Simulation summary

With r²SCAN+rVV10, we obtain for the reaction N-H* + HfCp(NMe2)3 → N-Hf(NMe2)3* + CpH (HfCp(NMe2)3 = (cyclopentadienyl)tris(dimethylamido)hafnium) on amorphous Si₃N₄ surface with 4.3 NH₂ nm⁻² and 4.3 NH nm⁻² (supercell area of 1.16 nm²) (remark: its edge-sharing tetrahedra may be unusually reactive; one patch of a glass that a learned potential made; the slab has a lower form) a length of the new Hf-N bond in the product of 2.13 Å.
With r²SCAN+rVV10, we obtain for the reaction N-H* + Hf(MeCp)2Me(OMe) → N-Hf(MeCp)2Me* + MeOH (Hf(MeCp)2Me(OMe) = methoxo(methyl)bis(methylcyclopentadienyl)hafnium) on NH₂-functionalized α-cristobalite SiO₂(101) (4.9 groups nm⁻²) (supercell area of 1.63 nm²) (remark: the slab has a lower form; the surface is metastable, as it has a lower form) a length of the new Hf-N bond in the product of 2.08 Å.